{"formula": "gaseous tetramethoxotitanium (Ti(OMe)4)", "case": "C atom (bonded to 3 H and O; one of 4 alike), in the isolated-molecule limit", "xc": "HSE06 ΔSCF on r²SCAN+rVV10 geometries", "core-level C 1s binding energy (from the vacuum level, calibrated to one measured line) [eV]": 291.99, "core-level C 1s binding-energy shift (relative to C bonded to 4 H in gaseous CH4) [eV]": 1.15}
{"formula": "gaseous 1,1-dimethylhydrazine (Me2NNH2)", "case": "C atom (bonded to 3 H and N; one of 2 alike), in the isolated-molecule limit", "xc": "HSE06 ΔSCF on r²SCAN+rVV10 geometries", "core-level C 1s binding energy (from the vacuum level, calibrated to one measured line) [eV]": 291.28, "core-level C 1s binding-energy shift (relative to C bonded to 4 H in gaseous CH4) [eV]": 0.44}
{"formula": "Ru(0001) surface with a monolayer of hydrogen adsorbed at fcc hollow sites", "case": "C atom (in C4HF6; bonded to 3 F and C) of reacted hexafluorobutadiene (turned into C4HF6 (with H from the slab, on Ru)), surface coverage 0.99 nm⁻²", "xc": "PBEsol ΔSCF on r²SCAN+rVV10 geometries", "remark": "its lab check passed, but had no case like this; other products may be lower", "core-level C 1s binding energy (from the Fermi level, calibrated to one measured line) [eV]": 291.05}
{"formula": "Si3N4 (amorphous, 4.3 NH2 + 4.3 NH per nm²)", "case": "C atom (in C2H4O; bonded to H, O and C, and to N of the surface) of reacted MeCHO (inserted into a surface Si-N bond), surface coverage 0.86 nm⁻²", "xc": "r²SCAN ΔSCF on r²SCAN+rVV10 geometries", "remark": "its lab check passed, but had no case like this; one small patch, and a learned potential made the glass; the surface is metastable, as it has a lower form; other products may be lower", "core-level C 1s binding energy (from the vacuum level of the adsorbate-free surface, calibrated to one measured line) [eV]": 291.08}